Calculated properties

Crystal	Symmetry	System	Functional	Migration barrier for Mg by vacancies, by a learned potential [eV]
MgBaPF	No. 129	ion: Mg, by: vacancy	the learned potential PET-MAD (on structures that it relaxed and DFT didn't)	0.75
SnMg$_{3}$SrSbF	No. 129	ion: Mg, by: vacancy	the learned potential PET-MAD (on structures that it relaxed and DFT didn't)	0.53